{"formula": "NiCl2(10-14)", "case": "reaction Ni(PF3)* + 2 Cl* → Ni vacancy + NiCl2(PF3)(g) at a top Ni atom (originally bonded to 5 Cl), simulation cell with a 1.44 nm² cross-section parallel to the surface", "xc": "r2SCAN+rVV10", "remark": "not checked against measurements; another spin state is close in energy", "etch product desorption energy [eV]": 3.43}
{"formula": "α-AlF3(11-20) slab", "case": "reaction Al(NMe2)* + 2 F* → Al vacancy + AlF2(NMe2)(g) at a top Al atom (originally bonded to 5 F), simulation cell with a 1.39 nm² cross-section parallel to the surface", "xc": "rev-vdW-DF2//r2SCAN+rVV10", "remark": "not checked against measurements", "etch product desorption energy [eV]": 3.75}
{"formula": "β-ZrF4(100) with one added ZrF4 unit", "case": "reaction Zr(CH3)* + 3 F* → ZrF3(CH3)(g) at the added Zr atom (originally bonded to 6 F), 1.54 nm² cell", "xc": "rev-vdW-DF2//r2SCAN+rVV10", "remark": "not checked against measurements", "etch product desorption energy [eV]": 1.30}
{"formula": "bare amorphous Al2O3 surface", "case": "reaction AlCl3(PMe3)* + 3 H* (on O) → Al vacancy holding 3 H + AlCl3(PMe3)(g) at a top Al atom (originally bonded to 3 O), simulation cell with a 1.11 nm² cross-section parallel to the surface", "xc": "ωB97M-V//r2SCAN+rVV10", "remark": "not checked against measurements; a state may be metastable; one patch of a glass that a learned potential made", "etch product desorption energy [eV]": 2.36}
{"formula": "ScF3(100), fivefold site", "case": "reaction Sc(C2H5)* + 2 F* → Sc vacancy + ScF2(C2H5)(g) at a top Sc atom (originally bonded to 5 F), simulation cell with a 1.62 nm² cross-section parallel to the surface", "xc": "ωB97M-V//r2SCAN+rVV10", "remark": "not checked against measurements; the vacancy's form may be peculiar to r2SCAN+rVV10", "etch product desorption energy [eV]": 5.10}
{"formula": "MgCl2(10-14)", "case": "reaction Mg(OiPr)* + Cl* → Mg vacancy + MgCl(OiPr)(g) at a top Mg atom (originally bonded to 5 Cl), simulation cell with a 1.56 nm² cross-section parallel to the surface", "xc": "rev-vdW-DF2//r2SCAN+rVV10", "remark": "not checked against measurements", "etch product desorption energy [eV]": 3.52}
{"formula": "bare wurtzite ZnO(10-10)", "case": "reaction ZnCl2(en)* + 2 H* (on O) → Zn vacancy holding 2 H + ZnCl2(en)(g) (en = ethylenediamine) at a top Zn atom (originally bonded to 3 O), 1.34 nm² cell", "xc": "RPBE//r2SCAN+rVV10", "remark": "not checked against measurements; a state may be metastable", "etch product desorption energy [eV]": 1.57}
{"formula": "CuCl2(001)", "case": "reaction Cu(C2H5)2* → Cu vacancy + Cu(C2H5)2(g) at a top Cu atom (originally bonded to 4 Cl), simulation cell with a 1.67 nm² cross-section parallel to the surface", "xc": "RPBE//r2SCAN+rVV10", "remark": "not checked against measurements; a lower magnetic state may exist; a state may be metastable; an electron also moves, which the equation doesn't show; its electronic state is in doubt", "etch product desorption energy [eV]": 1.45}
{"formula": "AgCl(100)", "case": "reaction Ag(CF3COO)* → Ag vacancy + Ag(CF3COO)(g) at a top Ag atom (originally bonded to 4 Cl), simulation cell with a 1.81 nm² cross-section parallel to the surface", "xc": "RPBE//r2SCAN+rVV10", "remark": "not checked against measurements; the whole slab distorted, so it may not be the real surface", "etch product desorption energy [eV]": 0.36}
{"formula": "fluorinated (-111) surface of monoclinic HfO2 with 18.3 F atoms per nm²", "case": "reaction HfBr* + 3 F* → Hf vacancy + HfF3Br(g) at a top Hf atom (originally bonded to already come out onto the surface, 6.3 Å from its site, and has 6 F), reconstructed surface, 1.31 nm² cell", "xc": "ωB97M-V//r2SCAN+rVV10", "remark": "not checked against measurements; the surface has many rebuilt forms, and lower ones may exist; the surface is metastable, as it has a lower form", "etch product desorption energy [eV]": 3.15}
{"formula": "MgF2(110)", "case": "reaction Mg(NMe2)2* → Mg vacancy + Mg(NMe2)2(g) at a top Mg atom (originally bonded to 5 F), 1.58 nm² cell", "xc": "RPBE//r2SCAN+rVV10", "remark": "not checked against measurements; a state may be metastable", "etch product desorption energy [eV]": 1.35}
{"formula": "bare monoclinic HfO2(-111)", "case": "reaction Hf(OCH3)4* + 4 H* (on O) → Hf vacancy holding 4 H + Hf(OCH3)4(g) at a top Hf atom (originally bonded to 6 O), 1.31 nm² cell", "xc": "ωB97M-V//r2SCAN+rVV10", "remark": "not checked against measurements; a state may be metastable", "etch product desorption energy [eV]": 5.13}
{"formula": "LiF(100)", "case": "reaction Li(CH3)* → Li vacancy + Li(CH3)(g) at a top Li atom (originally bonded to 5 F), 1.18 nm² cell", "xc": "HSE06-D3(BJ)//r2SCAN+rVV10", "remark": "not checked against measurements", "etch product desorption energy [eV]": 3.33}
{"formula": "(010) surface of fluorinated β-Ga2O3, 11.6 F atoms/nm²", "case": "reaction GaCl2* + F* → Ga vacancy + GaFCl2(g) at a top Ga atom (originally bonded to 3 F and 2 O), simulation cell with a 1.37 nm² cross-section parallel to the surface", "xc": "rev-vdW-DF2//r2SCAN+rVV10", "remark": "not checked against measurements; a state may be metastable; the surface is metastable, as it has a lower form", "etch product desorption energy [eV]": 3.65}
{"formula": "delta-ZnCl2 (100)", "case": "reaction Zn(CH3CN)* + 2 Cl* → Zn vacancy + ZnCl2(CH3CN)(g) at a top Zn atom (originally bonded to 4 Cl), simulation cell with a 1.82 nm² cross-section parallel to the surface", "xc": "r2SCAN+rVV10", "remark": "not checked against measurements", "etch product desorption energy [eV]": 2.39}
{"formula": "amorphous form of AlOF", "case": "reaction Al(NH3)* + 3 F* → Al vacancy + AlF3(NH3)(g) at a top Al atom (originally bonded to 4 F and 2 O), reconstructed surface, 1.39 nm² cell", "xc": "ωB97M-V//r2SCAN+rVV10", "remark": "not checked against measurements; a state may be metastable; one site of one small amorphous model", "etch product desorption energy [eV]": 4.82}
{"formula": "bare bixbyite In2O3(111)", "case": "reaction InCl3(THF)* + 3 H* (on O) → In vacancy holding 3 H + InCl3(THF)(g) at a top In atom (originally bonded to 5 O), 1.78 nm² cell", "xc": "HSE06-D3(BJ)//r2SCAN+rVV10", "remark": "not checked against measurements; a state may be metastable; the last uptake includes an O atom's return to its site", "etch product desorption energy [eV]": 2.93}
{"formula": "amorphous HfOF2", "case": "reaction Hf(CH3)* + 3 F* → Hf vacancy + HfF3(CH3)(g) at a top Hf atom (originally bonded to 6 F), 1.39 nm² cell", "xc": "HSE06-D3(BJ)//r2SCAN+rVV10", "remark": "not checked against measurements; one site of one small amorphous model", "etch product desorption energy [eV]": 2.44}
{"formula": "LaF3(0001)", "case": "reaction La(NMe2)3* → La vacancy + La(NMe2)3(g) at a top La atom (originally bonded to 9 F), simulation cell with a 1.33 nm² cross-section parallel to the surface", "xc": "ωB97M-V//r2SCAN+rVV10", "remark": "not checked against measurements; a state may be metastable", "etch product desorption energy [eV]": 5.47}
{"formula": "MnCl2(10-14)", "case": "reaction Mn(NH3)2* + 2 Cl* → Mn vacancy + MnCl2(NH3)2(g) at a top Mn atom (originally bonded to 5 Cl), simulation cell with a 1.58 nm² cross-section parallel to the surface", "xc": "ωB97M-V//r2SCAN+rVV10", "remark": "not checked against measurements", "etch product desorption energy [eV]": 2.81}
{"formula": "fluorinated anatase TiO2(101), with 10.3 F per nm²", "case": "reaction TiCl4* → Ti vacancy + TiCl4(g) at a top Ti atom (originally bonded to 4 O and 2 F), 1.16 nm² cell", "xc": "RPBE//r2SCAN+rVV10", "remark": "not checked against measurements; a state may be metastable", "etch product desorption energy [eV]": -0.02}
{"formula": "surface-fluorinated bixbyite Y2O3(111) (F coverage: 3.1 atoms/nm²)", "case": "reaction Y(acac)3* → Y vacancy + Y(acac)3(g) at a top Y atom (originally bonded to 3 O and 3 F), simulation cell with a 1.94 nm² cross-section parallel to the surface", "xc": "RPBE//r2SCAN+rVV10", "remark": "not checked against measurements; a state may be metastable", "etch product desorption energy [eV]": 1.49}
{"formula": "GaF3(01-12) at its fivefold site", "case": "reaction Ga* + 3 F* → Ga vacancy + GaF3(g) at a top Ga atom (originally bonded to 5 F), 2.01 nm² cell", "xc": "ωB97M-V//r2SCAN+rVV10", "remark": "not checked against measurements", "etch product desorption energy [eV]": 4.55}
{"formula": "CoCl2(10-14)", "case": "reaction Co(en)* + 2 Cl* → Co vacancy + CoCl2(en)(g) (en = ethylenediamine) at a top Co atom (originally bonded to 5 Cl), simulation cell with a 1.49 nm² cross-section parallel to the surface", "xc": "rev-vdW-DF2//r2SCAN+rVV10", "remark": "not checked against measurements", "etch product desorption energy [eV]": 1.93}